Simulation summary

We ran HISS on a Si vacancy near the interface of pseudomorphic Si0.5Ge0.5 on Si(001) (2.0 Å into the Si from interface 1, at a site bonded to 4 Si) (remark: one site in one model; a metastable level in HSE06; a nearby site is lower; a lower state of another sort isn't counted; the same calculation in HSE06 missed its lab check) and found that its E(0/-1) − EV, with EV of Si0.5Ge0.5 is 0.36 eV and its E(-1/-2) − EV, with EV of Si0.5Ge0.5 is 0.52 eV.
When a Ge dangling bond backed by two Si and one Ge near the interface of SiO2 on relaxed Si0.5Ge0.5(001) (0.5 Å into the Si0.5Ge0.5 from interface 2) is calculated with HISS (remark: one site in one model; one charge is only metastable; the same calculation in HSE06 failed its lab check on Si and SiC), the E(+1/0) − EV, with EV of Si0.5Ge0.5 is -0.38 eV.